Hf6CN (space group P-31c) was studied in r2SCAN, where its density of states N(E) averaged over approximately EF ± 0.4 eV equals 0.668 states/eV per atom. Within HSE06, the (110) surface of In2Ti2O7 (space group C2/m) (10.4 Å film) is found to have a mean nearest-neighbour (NN) spacing of 1.869 angstrom, a vertical distance between the film's topmost and bottommost nuclei of 9.595 angstrom and a minimum nearest-neighbour distance of 1.788 angstrom.